DFT results

Compound & Case & Theory & Remark & Core-level Co 2p3/2 binding-energy shift (relative to the substrate's own line) [eV] \\
\hline
pristine Co(0001) & surface Co atom (bonded to 9 Co, and to Cl and Mo of the adsorbate; 0.1 Å above the adsorbate-free surface's top heavy atom) beside the adsorbed product of the step MoCl4* → MoCl3* + Cl* (earlier: MoCl5 dissociates at its bond to Cl), adsorption density 1.19 nm⁻² & PBEsol ΔSCF on r2SCAN+rVV10 geometries & its lab check passed, but had no case like this; the product may have lower forms; about the mean of a spin-split line & -0.19 \\
clean Si-Co-Si trilayer-terminated CoSi2(111) & surface Co atom (bonded to 7 Si, and to C of the adsorbate; 0.3 Å below the adsorbate-free surface's top heavy atom) beside reacted COS (split into CO (on Co) and S (on Co and Si)), adsorption density 0.91 nm⁻² & PBEsol ΔSCF on r2SCAN+rVV10 geometries & its lab check passed, but had no case like this; other products may be lower & 0.53 \\